Simulation summary

| crystal | system | functional | remark | initial-state C 1s BE with the defect minus that without it, for one atom 0.5 Å from the defect center [eV] | initial-state ΔBE(C 1s) due to the defect (single atom, lower ΔBE of 2 site types 1.6 Å from defect center) [eV] | defect-induced C 1s XPS binding energy shift in the initial-state approximation, averaged over the 2 atoms forming the higher-valued of 2 sets located 1.6 Å from the center of the defect [eV] | initial-state O 1s BE with the defect minus that without it, for one atom 2.6 Å from the defect center [eV] | initial-state Si 2p shift from the defect for the 3rd highest-valued of 3 atom sorts at 3.0 Å from the defect's centre, averaged over 2 atoms [eV] | initial-state Si 2p shift from the defect for the 2nd highest-valued of 3 atom sorts at 3.0 Å from the defect's centre, averaged over 3 atoms [eV] |
|---|---|---|---|---|---|---|---|---|---|
| SiO2 on the polar faces of 4H-SiC | Si vacancy (charge +2; 1.4 Å into the 4H-SiC from the interface at the C face (000-1) of 4H-SiC; nearest its centre are C at 0.5 Å, C at 1.6 Å and C at 1.6 Å) in a stack | PBEsol on HSE06 geometries | atoms' shifts narrowly missed their lab check; one small model of the interface; atoms move off their sites | 2.93 | 1.97 | 2.05 | 2.60 | 1.00 | 1.08 |